Q: What does revPBE give for intermetallic RhCu (No. 187) (ε_biax = -1% in the (0001) plane) (remark: doubtful)?
A: The net magnetization is 0.12 μB per atom.

Q: What does PBEsol give for FeGeSi (No. 65) (ε_biax = -3% in the (001) plane)?
A: The net magnetization is 0.33 μB per atom.

Q: What does PBEsol give for barium manganese vanadium oxide (Ba₂MnVO₆) (No. 25)?
A: The net magnetization is 0.35 μB per atom.

Q: What does PBE give for intermetallic CoPd (No. 166) (+1.5% biaxial strain in (101̄0), no Poisson relaxation)?
A: The net magnetization is 1.11 μB per atom.
In experiments on unstrained CoPd (phase not stated), the saturation moment per atom is 1.16 μB.

Task: estimate the LDA result for manganese phosphorus triselenide (No. 148) (P = 8 GPa).
Answer: net magnetization 0.00 μB per atom

Q: What does PBE give for magnesium cobalt oxide (Mg₂Co₃O₅) (No. 119) (P = 12 GPa)?
A: The net magnetization is 0.90 μB per atom.

Task: estimate the PBEsol result for ORbSeTi (No. 25).
Answer: net magnetization 0.25 μB per atom

Task: estimate the PBE+U result for rhombohedral bismuth ferrite (No. 161) (-1% strain applied along the [0001] axis).
Answer: net magnetization 0.00 μB per atom
In the lab, BiFeO3 (perovskite) shows a saturation moment per atom of 0.01 μB (in a saturating field, 5 K, weak ferromagnetism of canted antiferromagnet, epitaxial film, SQUID magnetometry).

Q: What does PBEsol give for intermetallic Ru₄CoNiAl₆ (No. 65)?
A: The net magnetization is 0.04 μB per atom.

Task: estimate the PBE+U result for intermetallic Gd₃Ni₆Ga₂ (No. 229).
Answer: net magnetization 2.02 μB per atom

Task: estimate the r2SCAN0 result for nickel zinc titanium oxide (NiZnTi₂O₆) (No. 146) (-3% strain applied along the [11̄00] axis).
Answer: net magnetization 0.20 μB per atom

Task: estimate the HSE06 result for manganese tin oxide (Mn₃SnO) (No. 115).
Answer: net magnetization 0.00 μB per atom